DFT results

rev-vdW-DF2 run on titanium tantalum niobium nitride (TiTaNb₂N₄) [P3m1, no. 156] finished: computed energy gap = 0.00 eV